Simulation summary

Calculations on sulfur replacing oxygen in ScOF (P41212, tetragonal) (1 in 16) with hybrid DFT (HSE06) yield a lattice constant a of 4.942 Å, a lattice constant c of 6.403 Å, a mean distance from the doped site to its 3 nearest neighbours of 2.373 Å and a change in volume per atom of 2.901 %.

Calculations on Ta (Im-3m) with DFT (r2SCAN) yield a lattice constant a of 3.311 Å, a density of 16.56 g/cm³, a mean distance to the nearest neighbour of 2.867 Å and a shortest distance between two atoms of 2.867 Å. In experiments on it, a = 3.3 Å (bcc, 298 K) and the density is 16654 kg/m³ (bcc, 293 K).

With DFT (r2SCAN), we obtain for sulfur replacing nitrogen (site 3 of 4) in Ga3N2P (Cm, monoclinic) (1 in 12) a lattice constant a of 12.80 Å, a lattice constant b of 3.459 Å, a lattice constant c of 8.155 Å, a mean distance from the doped site to its 4 nearest neighbours of 2.346 Å and a change in volume per atom of 3.987 %.

Calculations on ScIn (P4/mmm) with DFT (r2SCAN) yield a lattice constant a of 3.222 Å and a lattice constant c of 4.289 Å.

With DFT (r2SCAN), we obtain for iron replacing molybdenum in A15 Mo3Ge (Pm-3n, cubic) (1 in 24) a lattice constant a of 4.926 Å, a mean distance from the doped site to its 14 nearest neighbours of 2.847 Å and a change in volume per atom of -0.519 %.

With DFT (r2SCAN), we obtain for Sb substituting for Sc (site 1 of 2) in Y3ScO6 (R-3) (1 in 4) a lattice constant a of 9.467 Å, a lattice constant c of 11.13 Å, a mean distance from the doped site to its 6 nearest neighbours of 2.257 Å and a change in volume per atom of 2.069 %.

With DFT (r2SCAN), we obtain for lead replacing indium (5-fold site) in Cd3In2O6 (R3m, rhombohedral) (1 in 6) a lattice constant a of 3.575 Å, a lattice constant c of 45.31 Å, a mean distance from the doped site to its 5 nearest neighbours of 2.143 Å and a change in volume per atom of 1.517 %.

With DFT-PBEsol, we obtain for aluminum replacing silicon in Ni7Si (Fm-3m, cubic) (1 in 4) a lattice constant a of 6.938 Å, a mean distance from the doped site to its 12 nearest neighbours of 2.480 Å and a change in volume per atom of 0.639 %.